First-principles data

crystal	system	functional	remark	log10 of the rate of passage through the TS in s⁻¹ per free site from the gas-phase reactant at 1 Torr and 25 °C	log10 of the rate of passage through the TS in s⁻¹ per free site from the gas-phase reactant at 1 Torr and 250 °C	log10 of the rate of passage through the TS in s⁻¹ per free site from the gas-phase reactant at 1 Torr and 600 °C	log10 of the rate constant in s⁻¹ for reaction from the adsorbed state at 25 °C	log10 of the rate constant in s⁻¹ for reaction from the adsorbed state at 250 °C	log10 of the rate constant in s⁻¹ for reaction from the adsorbed state at 600 °C
amorphous SiO₂ slab terminated with OH at an areal density of 4.1 nm⁻²	etch step (*O)2SiF2 + Cl2(g) → (*O)SiClF2 + *OCl (Cl2 breaking the Si-O back bond; once the site has reacted with 1 HF), fourfold-coordinated Si, initially 1.57/1.58 Å from its F neighbors and 1.60/1.61 Å from its O neighbors, 1.60 Å bond dissociates, 1.45 nm² simulation cell	transition-state theory on rev-vdW-DF2//r2SCAN+rVV10	r2SCAN+rVV10 missed its lab check on barriers; a higher saddle may lie on the way; a lower path may exist; a spin crossing wasn't calculated; one patch of a glass that a learned potential made; one site of one small amorphous model; the surface is metastable, as it has a lower form	-42.6	-23.4	-13.0	-39.7	-17.5	-5.6